compound, symmetry, method, result, observed
Eu4Re6O19, "I23, #197", r²SCAN, "electrons per atom (filled shells, Eu 5d) 0.9; band centre from the Fermi level (filled shells, Eu 5d) -4.88 eV; electrons per atom (filled shells, Eu 4f) 6.6; band centre from the Fermi level (filled shells, Eu 4f) -0.76 eV; electrons per atom (filled shells, Re 5d) 4.4; band centre from the Fermi level (filled shells, Re 5d) -5.22 eV", -
FeMo3S4, "P-1, #2", r²SCAN, electron density of states mass 6.3 m_e; effective density of conduction states at 300 K 3.9e+20 per cm³; distance to the next conduction band of its spin 0.00 eV; hole mass 2.6 m_e; hole density of states mass 4.5 m_e; effective density of valence states at 300 K 2.4e+20 per cm³, -
Ca2GeBr6, "P-31m, #162", r²SCAN+rVV10 shifted to the HSE06 gap, refractive index at long wavelengths 1.99; electronic permittivity 3.96; refractive index at 589 nm 2.06; birefringence at long wavelengths 0.060; birefringence at 589 nm 0.069; Abbe number 19, -
C4H10Cl4S2Te, "P21, #4", r²SCAN+rVV10, electron density of states mass 4.7 m_e; effective density of conduction states at 300 K 2.6e+20 per cm³; distance to the next conduction band 0.00 eV; hole mass 3.7 m_e; hole density of states mass 4.9 m_e; effective density of valence states at 300 K 2.7e+20 per cm³, -
cubic perovskite SrSiO3, -, r²SCAN, formation energy -2.99 eV/atom, SrSiO3 (C2/c): formation enthalpy = -1633.9 kJ/mol (298 K)
C9H5ClN2OS, "P-1, #2", r²SCAN + SOC, r2SCAN gap with the coupling 3.51 eV, -
NiPt, Pmmm, r²SCAN, magnetisation 0.54 T; spin polarisation at Fermi level -61 %, "NiPt (disordered, Fm-3m): saturation moment per atom = 0.25 μB (disordered, vibrating sample magnetometer)"
Ca3Ni8Au, "R3m, #160", r²SCAN, states at the Fermi level per eV per atom of its element (Ca 3d) 0.18; states at the Fermi level per eV per atom of its element (Ni 3d) 0.83; states at the Fermi level per eV per atom of its element (Au 5d) 0.067, -
Pd(BF4)F, C2/c, r²SCAN+rVV10, formation energy -2.30 eV/atom, -
SrPt2B2C, I4/mmm, r²SCAN, elastic constant (C11) 248 GPa; elastic constant (C12) 160 GPa; elastic constant (C13) 122 GPa; elastic constant (C33) 309 GPa; elastic constant (C44) 69.0 GPa; elastic constant (C66) 138 GPa, -
Ca3PdSn3Bi2, "P-62m, #189", HSE, calculated band gap 0.00 eV, -
Ca2Au3, "P4/mbm, #127", r²SCAN, width of hyperbolic range 0.00 eV; mean interband ε2 from 800 to 2500 nm 27, -